DFT results

Crystal  Space group  Case  Functional  Result
trigonal Sr₂AgHgBi₂  P3m1  SL with (m, n) = (1, 1)  PET-MAD-S 1.6 (machine-learned potential)  modulus of rigidity (Hill average) 16.43 GPa; polycrystalline Young's modulus (Hill) 42.68 GPa; max. Γ phonon freq. (computed cell) 117.5 cm⁻¹; ν_H 0.299; longitudinal acoustic velocity (polycrystalline average) 2.677 km/s; polycrystalline transverse sound velocity 1.434 km/s
trigonal VCrSnC  P3̄m1  -  PET-OMat-S (machine-learned potential)  formation energy from the elements -0.18 eV/atom
orthorhombic CoNiSi₂  Pmm2  SL with (m, n) = (3, 3)  DFT-PBEsol  electronic DOS in a window of about ±0.4 eV centered on the Fermi energy 0.410 states/eV per atom; spin polarization near E_F -17.35 %; largest on-site spin moment 0.373 μ_B
FeCoPt2  Pmm2  -  PET-OMat-S (machine-learned potential)  modulus of rigidity (Hill average) 107.0 GPa; polycrystalline Young's modulus (Hill) 229.7 GPa; max. Γ phonon freq. (computed cell) 245.1 cm⁻¹; ν_H 0.073; longitudinal acoustic velocity (polycrystalline average) 3.847 km/s; polycrystalline transverse sound velocity 2.610 km/s
trigonal VMo₂  P3̄m1  -  WC  electronic DOS in a window of about ±0.4 eV centered on the Fermi energy 0.628 states/eV per atom
orthorhombic MgSiAsP  I2₁2₁2₁  SL with (m, n) = (1, 1)  PET-MAD-S 1.6 (machine-learned potential)  bulk modulus K 66 GPa
monoclinic MoNi₃Cu₂Pd₂  Pm  SL with (m, n) = (2, 2)  PET-OMat-S (machine-learned potential)  volume 12.8 Å3/atom
trigonal ScAgCdP₂  P3m1  -  PET-OMat-S (machine-learned potential)  volume 19.6 Å3/atom